DFT results

r²SCAN gives yttrium niobium oxide (YNbO4) (space group C2/m, #12) an electron effective mass m* of 1.25 mₑ.

GGA-PBEsol gives TiHf2S3Se3 (space group R3, #146) (remark: doubtful: the gap is so narrow that the bands may be inverted) an electron effective mass m* of 0.57 mₑ.

GGA-PBEsol predicts that Pb2Ge2SeSTe2 (space group Pm) has an electron effective mass m* of 0.21 mₑ.

GGA-PBEsol predicts that AlGaMgS3Te (space group P1, #1) has an electron effective mass m* of 0.28 mₑ.

HISS+SOC predicts that lead cadmium selenide (PbCdSe2) (space group R3m, #160) has an electron effective mass m* of 0.57 mₑ.

LDA predicts that HfBa2S2Se2 (space group I4/mmm, #139) has an electron effective mass m* of 0.23 mₑ.

GGA-PBEsol predicts that Al3GaBAs5 (space group R3m, #160) (remark: doubtful: the gap is so narrow that the bands may be inverted) has an electron effective mass m* of 0.08 mₑ.

r²SCAN predicts that TlGaCl6 (space group R-3) has an electron effective mass m* of 0.47 mₑ.

GGA-PBEsol gives cesium lutetium ruthenium hydride (CsLuRuH6) (space group F-43m, #216) an electron effective mass m* of 1.25 mₑ.

rVV10 predicts that MgSc2Se4 (space group R-3m) has an electron effective mass m* of 1.91 mₑ.

r²SCAN gives Be3Sr3Sb2AsH3 (space group R3, #146) an electron effective mass m* of 0.49 mₑ.

TM gives strontium lead oxide (Sr4PbO5) (space group I4, #79) an electron effective mass m* of 0.71 mₑ.

r²SCAN gives Sn4PbSeTe4 (space group I4mm, #107) (remark: doubtful: the gap is so narrow that the bands may be inverted) an electron effective mass m* of 0.20 mₑ.

r²SCAN gives Pb6S2Te3Se (space group Cm, #8) (remark: doubtful) an electron effective mass m* of 0.18 mₑ.

LDA predicts that ZrHfGe2O8 (space group I-4, #82) has an electron effective mass m* of 0.79 mₑ.

PBEsol+SOC gives SnRaLiNaSe4 (space group I-4, #82) an electron effective mass m* of 0.23 mₑ.